Calculated properties

| formula | space group | functional | result |
|---|---|---|---|
| AlB12C2 | Cm | r2SCAN | conduction-band effective mass at 24° from the normal to the (001) plane 0.57 m_0; electron effective mass at 24° from the a axis 0.96 m_0; electron effective mass m_e* along the b direction 1.3 m_0 |
| YCo2Zn4 | I4/mmm | r2SCAN | mean atoms-in-molecules (AIM) charge on Y 1.63 e; mean atoms-in-molecules (AIM) charge on Co -0.16 e; mean atoms-in-molecules (AIM) charge on Zn -0.33 e |